Simulation summary

calcium cobalt arsenide (CaCo<sub>6</sub>As<sub>4</sub>) in P-6m2 by r2SCAN meta-GGA → bulk modulus 134 GPa
calcium gold germanide (Ca<sub>2</sub>Au<sub>3</sub>Ge) in Pmm2 by r2SCAN meta-GGA → bulk modulus 67 GPa
NiFeTeO<sub>6</sub> in P4<sub>2</sub>nm by r2SCAN+U → bulk modulus 184 GPa
Pd3Pt12Zn in P4/mmm by r2SCAN meta-GGA → bulk modulus 246 GPa
La<sub>2</sub>MgGeN in P4/mmm by r2SCAN meta-GGA → bulk modulus 79 GPa
intermetallic Mg<sub>4</sub>PdAg<sub>2</sub> in R-3m by r2SCAN meta-GGA → bulk modulus 64 GPa
ordered Zr<sub>0.5</sub>Ti<sub>0.5</sub>Fe<sub>2</sub> in F-43m by r2SCAN meta-GGA → bulk modulus 142 GPa
ZnGa<sub>2</sub>Te<sub>2</sub>Se<sub>2</sub> in P1 by r2SCAN+rVV10 → bulk modulus 42 GPa
barium gold indium germanide (Ba<sub>2</sub>Au<sub>3</sub>InGe<sub>4</sub>) in P-4m2 by r2SCAN meta-GGA → bulk modulus 70 GPa
magnesium gallium tin arsenide (MgGa<sub>2</sub>SnAs<sub>4</sub>) in I-42m by r2SCAN+rVV10 → bulk modulus 64 GPa
cubic PrH<sub>2</sub> by r2SCAN meta-GGA → bulk modulus 72 GPa
Hf2TiCu in P4/mmm by r2SCAN meta-GGA → bulk modulus 121 GPa